First-principles data

Task: estimate the r2SCAN shifted to the HSE06 gap result for Na$_3$Sc$_2$PuS$_6$ in C2/m.
Answer: calculated onset above band gap 0.18 eV, onset of direct absorption at 10 per μm 3.19 eV, direct absorption at 589 nm 0.00 per μm and efficiency of an ideal solar cell 0.5 μm thick by direct absorption 10.4 %

Q: What does r2SCAN+rVV10 shifted to the HSE06 gap give for Ba$_{11}$InSb$_9$ in Iba2?
A: The calculated onset above band gap is 0.16 eV, the onset of direct absorption at 10 per μm is 1.65 eV, the direct absorption at 589 nm is 29 per μm and the efficiency of an ideal solar cell 0.5 μm thick by direct absorption is 28.3 %.

Task: estimate the r2SCAN shifted to the HSE06 gap result for Tl2Au4S3 in Pmmn.
Answer: calculated onset above band gap 0.25 eV, onset of direct absorption at 10 per μm 2.43 eV, direct absorption at 589 nm 6.0 per μm and efficiency of an ideal solar cell 0.5 μm thick by direct absorption 21.5 %

Task: estimate the r2SCAN+U shifted to the HSE06 gap result for Fe4OF7 in Cm.
Answer: calculated onset above band gap 1.24 eV, onset of direct absorption at 10 per μm 3.21 eV, direct absorption at 589 nm 0.00 per μm and efficiency of an ideal solar cell 0.5 μm thick by direct absorption 1.9 %

Q: What does r2SCAN+U shifted to the HSE06 gap give for CrRhSbO$_6$ in P4$_2$nm?
A: The calculated onset above band gap is 0.05 eV, the onset of direct absorption at 10 per μm is 1.39 eV, the direct absorption at 589 nm is 14 per μm and the efficiency of an ideal solar cell 0.5 μm thick by direct absorption is 31.9 %.

Q: What does r2SCAN+rVV10 shifted to the HSE06 gap give for C20H13N3OS in P-1?
A: The calculated onset above band gap is 0.03 eV, the onset of direct absorption at 10 per μm is 2.31 eV, the direct absorption at 589 nm is 0.00 per μm and the efficiency of an ideal solar cell 0.5 μm thick by direct absorption is 11.0 %.

Q: What does r2SCAN shifted to the HSE06 gap give for PdSe in P4$_2$/mbc?
A: The calculated onset above band gap is 0.10 eV, the onset of direct absorption at 10 per μm is 1.28 eV, the direct absorption at 589 nm is 53 per μm and the efficiency of an ideal solar cell 0.5 μm thick by direct absorption is 27.3 %.

Q: What does r2SCAN shifted to the HSE06 gap+SOC give for BiGaSe$_3$ in P2$_1$/m?
A: The calculated onset above band gap is 0.66 eV, the onset of direct absorption at 10 per μm is 1.73 eV, the direct absorption at 589 nm is 23 per μm and the efficiency of an ideal solar cell 0.5 μm thick by direct absorption is 14.5 %.